formula & space group & case & functional & remark & result & experiment \\
\hline
YLuAl2O6 & R3, #146 & - & DFT-PBEsol & - & volume 11.1 Å3/atom & - \\
cubic lanthanum aluminate & Pm-3m, #221 & +3% [111] uniaxial strain, lateral dimensions fixed & DFT-PBEsol & - & mean nearest-neighbour distance 2.057 Å; shortest O–X distance (X in the first shell) 1.905 Å; d_max from O to its first coordination shell 1.905 Å & - \\
NbSSe & P-3m1, #164 & - & PBE+D3(BJ) & - & volume 20.0 Å3/atom & - \\
ordered InTe0.5Se0.25S0.25 & P3m1, #156 & -3% (0001) biaxial strain, out-of-plane dimension fixed & PBE+D3(BJ) & - & softest optical mode frequency at q = 0 (negative if unstable) 20.75 cm^-1 & - \\
ordered Sn0.25Si0.75O2 & Cmmm, #65 & +1% (001) biaxial strain & DFT-PBE & - & directional harmonic mean hole mass ⟨1/m_h*⟩⁻¹ 1.439 m_e; E_strained − E_unstrained 2.014 meV per atom; average in-plane stress (tensile positive) 3.710 GPa & - \\
MnSnTa2O8 & C2/m, #12 & - & B3LYP & - & calculated bandgap 3.31 eV & - \\
cadmium fluoride & - & two-dimensional (2D) nanosheet & DFT-PBE & - & softest optical mode frequency at q = 0 (negative if unstable) 226.6 cm^-1 & - \\
CsBiNb2O7 & P4/mmm, #123 & - & DFT-PBEsol & - & E_f -2.29 eV per atom & - \\
HfMoO5 & C2/m, #12 & - & DFT-PBEsol & - & softest optical mode frequency at q = 0 (negative if unstable) 46.94 cm^-1 & - \\
Ti2NbN3 & Cmmm & - & DFT-r2SCAN & doubtful: it includes the strain energy of another functional's geometry & E_f -1.70 eV per atom & - \\
ordered SrHf0.5Ti0.5O3 & P4/mmm, #123 & under uniaxial strain of +0.5% in the [110] direction & PET-MAD-S 1.6 (machine-learned potential) & - & E_strained − E_unstrained 0.300 meV per atom; uniaxial stress σ (positive in tension) 1.498 GPa & - \\
Al3P2As & P3m1, #156 & -1.2% (0001) biaxial strain & PW91 & - & calculated bandgap 1.29 eV & - \\
tetragonal strontium zirconate & - & - & DFT-PBEsol & - & electron effective mass m* 0.65 m_e & - \\
dinickel germanide & P63/mmc, #194 & +2% (0001) biaxial strain & DFT-r2SCAN & - & calculated bandgap 0.00 eV & - \\
tellurium & C2/m, #12 & - & PBE+D3(BJ) & - & density of states within about 0.4 eV of the Fermi energy 0.519 states/eV per atom; relative energy E_rel (reference: Pm-3m structure) 2.89 meV per atom & - \\
Pt3RuSiGe3 & Pm & - & PET-OMat-S (machine-learned potential) & - & E_f -0.48 eV per atom & - \\
cuprite (cuprous oxide) & - & under +2.25% shear between [001] and [110] & revPBE & without LO-TO splitting & highest-frequency Γ mode without LO–TO splitting 594 cm^-1 & unstrained Cu2O (Pn-3m): highest zone-centre phonon = 79 meV (Γ4- (Γ15-) mode) \\
CuTaTe3 & Amm2, #38 & - & PET-OMAD-S (machine-learned potential) & without LO-TO splitting & highest-frequency Γ mode without LO–TO splitting 192 cm^-1 & - \\
tetragonal Nb4N3 & - & - & MACE-MPA-0 (machine-learned potential) & - & volume 12.1 Å3/atom & - \\
MoReS2Se2 & P-6m2 & - & rSCAN & doubtful: it includes the strain energy of another functional's geometry & E_f -0.53 eV per atom & - \\
ReSSe & P-3m1, #164 & - & PBE+D3(BJ) & - & C33 69.43 GPa; C44 16.75 GPa; polycrystalline Poisson's ratio ν (Hill average) 0.264 & - \\
Ru2Si & Pnma & - & DFT-r2SCAN & - & lattice parameter a 5.264 Å; b-axis lattice constant 4.007 Å; unit-cell edge length c 7.388 Å; crystal density 9.814 g/cm³; mean nearest-neighbour distance 2.443 Å; shortest Ru–X distance (X in the first shell) 2.440 Å & density = 9.749 g/cm³ (X-ray) \\
orthorhombic lead chloride & - & +4.5% (001) biaxial strain, out-of-plane dimension fixed & DFT-r2SCAN & doubtful & electron effective mass m* 0.87 m_e & - \\
Ta8C5 & R-3m, #166 & - & AM05 & - & density of states within about 0.4 eV of the Fermi energy 0.427 states/eV per atom & - \\